First-principles data

Crystal  System  Method  Remark  Result
regular near-interface Si-Si bond in a nitrided-SiO2/Si(001) stack  1.2 Å into the Si from interface 1, total charge 0, reaction: Si-Si + NH3 → Si-NH2 + H-Si  HSE06 + transition-state theory with a kT/h prefactor  one path at one site in one model; not checked against measurements  log10 of the zero-point-corrected forward rate per second (at 125 °C) -11.7; log10 of the zero-point-corrected forward rate per second (at 400 °C) -1.4; log10 of the zero-point-corrected reverse rate per second (at 125 °C) -4.2; log10 of the zero-point-corrected reverse rate per second (at 400 °C) 3.0
near-interfacial dangling bond on a C atom that replaces a top-layer Si and bonds to three other C atoms in SiO2-covered polar-face 4H-SiC (model 4)  0.9 Å into the 4H-SiC from interface 1, the Si face, (0001), of 4H-SiC against SiO2, total charge 0, reaction: C-H → bare C + H in a nearby bond  r²SCAN + transition-state theory with a kT/h prefactor  one path at one site in one model; the same calculation in HSE06 missed its lab check  log10 of the zero-point-corrected forward rate per second (at 125 °C) -43.5; log10 of the zero-point-corrected forward rate per second (at 400 °C) -20.2
Si₂Ge-back-bonded Ge dangling bond near the interface of SiO2 with strain-free Si0.75Ge0.25(001)  1.4 Å into the Si0.75Ge0.25 from interface 1, total charge 0, reaction: Ge• + H2 → Ge-H + H  LC-ωPBE + transition-state theory with a kT/h prefactor  one path at one site in one model; the released atom ends up bonded, not free; an end point may not be fully relaxed; the reactants have a lower arrangement; the same calculation in HSE06 missed its lab check  log10 of the zero-point-corrected forward rate per second (at 125 °C) -0.8; log10 of the zero-point-corrected forward rate per second (at 400 °C) 5.0